compound & symmetry & case & method & result \\
\hline
rhombohedral iron gallium rhodium oxide (FeGaRh2O6) & #146 & - & r2SCAN+U & computed Kane energy of the transition across the least direct gap 0.04 eV; computed height of the onset of absorption above the band gap 0.04 eV; birefringence at 589 nm 0.325; refractive index at 589 nm 3.58 \\
rhombohedral platinum disulphide & #166 & gap: HSE06, wavelength: 589, thickness: 500 & DFT (r2SCAN) & computed Kane energy of the transition across the least direct gap 0.97 eV \\